First-principles data

According to MACE-MPA-0 (machine-learned potential), ordered Sc0.5Al0.5N [P4/mmm, No. 123] (remark: without LO-TO splitting) has a highest zone-center phonon of 553 cm-1.